Calculated properties

We ran r2SCAN+rVV10 on the reaction O-H* + MoOCl4 → O-MoOCl3* + HCl (first ligand exchange) on α-cristobalite SiO2(101) with 4.9 single silanols per nm² (1.63 nm² cell) (remark: this method missed its lab check on barriers) and found that its activation energy from the adsorbed state is 0.60 eV, its ΔE‡ measured from the infinitely separated reactants is -0.33 eV, its reverse reaction barrier relative to the adsorbed product state is 0.46 eV and its ΔE‡_overall, largest rise from any state to a subsequent one, desorption step included is 0.86 eV. When a vacancy–Sn defect pair (VO–SnGa) in InGaZnO4 in P2/m (with an ordered cation distribution, O site with local environment 2 Ga + 2 Zn, mean neighbour distance 1.99 Å, net spin moment 0 μB when the charge is +3 and 1 μB when it is +2, in a metastable geometry when it is +3) is calculated with DD-r2SCAN (remark: one charge is never the lowest (negative U); the pair isn't bound at some charges; such barriers missed their lab check, and real ones can be far lower), the Marcus-theory energy barrier to electron capture, initial charge +3 is 0.23 eV, the Eb,p (classical, CC diagram, q = +2 before capture) is 0.00 eV and the hole capture barrier from Marcus theory (initial charge state +2) is 0.00 eV.